We ran r2SCAN+rVV10 on trigonal Ga4Sb3Se4 (space group P312, no. 149) and found that its enthalpy of formation is -0.44 eV atom⁻¹. When zinc-blende Sn0.5Si0.5 is calculated with hybrid DFT (HSE06), the enthalpy of formation is 0.15 eV atom⁻¹. When tetragonal BeF4MoO (space group P4/n, no. 85) is calculated with r2SCAN+U+rVV10, the enthalpy of formation is -2.91 eV atom⁻¹. When orthorhombic CaO3Pt (space group Cmcm, no. 63) is calculated with DFT (r2SCAN), the enthalpy of formation is -1.79 eV atom⁻¹. We ran r2SCAN+U on trigonal HfO6PtTi (space group P312, no. 149) and found that its enthalpy of formation is -2.58 eV atom⁻¹. When trigonal Ba4Ni3O9 (space group P321, no. 150) is calculated with r2SCANh, the enthalpy of formation is -2.11 eV atom⁻¹. We ran r2SCAN+rVV10 on monoclinic NF3·HF (space group Cm, no. 8) (spin-paired calculation) and found that its enthalpy of formation is -0.90 eV atom⁻¹. When tetragonal InLiPb2 (space group P4/mmm, no. 123) is calculated with DFT (r2SCAN), the enthalpy of formation is -0.15 eV atom⁻¹. When monoclinic CaMoO6SrV (space group P2_1, no. 4) is calculated with DFT (r2SCAN), the enthalpy of formation is -2.83 eV atom⁻¹. When GaH2P3O10·2H2O (space group P2/c) is calculated with HSE06+D3, the enthalpy of formation is -1.78 eV atom⁻¹. When rhombohedral As8Ba3Ce4Ra (space group R-3m, no. 166) is calculated with r2SCAN+rVV10, the enthalpy of formation is -1.45 eV atom⁻¹. We ran DFT (r2SCAN) on tetragonal Ga2SSi (space group I-42d, no. 122) and found that its enthalpy of formation is -0.34 eV atom⁻¹. We ran DFT-PBEsol on trigonal C4Mo2Ti2V (space group P-3m1, no. 164) and found that its enthalpy of formation is -0.60 eV atom⁻¹. When ThMo6Te3Se5 (space group R3) is calculated with r2SCAN+rVV10, the enthalpy of formation is -0.69 eV atom⁻¹. When monoclinic CsS5Sn4TeTl3 (space group P2_1, no. 4) is calculated with r2SCAN+rVV10, the enthalpy of formation is -0.55 eV atom⁻¹. When orthorhombic Ge5Si (space group Pbam, no. 55) is calculated with DFT (r2SCAN), the enthalpy of formation is 0.04 eV atom⁻¹. When orthorhombic Bi7Te (space group Pnnm, no. 58) (spin-paired calculation) is calculated with r2SCAN+rVV10, the enthalpy of formation is -0.03 eV atom⁻¹. We ran r2SCAN+U on monoclinic CrO8RbV3 (space group Cm, no. 8) and found that its enthalpy of formation is -2.44 eV atom⁻¹. When 4H-InSb (space group P6_3mc, no. 186) is calculated with hybrid DFT (HSE06), the enthalpy of formation is -0.22 eV atom⁻¹. Measurements on InSb (F-43m) find a formation enthalpy of -30.5 kJ/mol (298.15 K). When hexagonal LiPdSn (space group P6_3/mmc, no. 194) is calculated with DFT (r2SCAN), the enthalpy of formation is -0.57 eV atom⁻¹. When FeTiTe (space group F-43m) is calculated with DFT (r2SCAN), the enthalpy of formation is -0.41 eV atom⁻¹. When cubic CaCoH6Mg (space group F-43m, no. 216) is calculated with DFT (r2SCAN), the enthalpy of formation is -0.39 eV atom⁻¹. When rhombohedral N2ScZr (space group R-3m, no. 166) is calculated with r2SCAN+rVV10, the enthalpy of formation is -2.17 eV atom⁻¹. When monoclinic Co5Ge5Li3ScTiV3 (space group Cm, no. 8) is calculated with r2SCAN+rVV10, the enthalpy of formation is -0.43 eV atom⁻¹.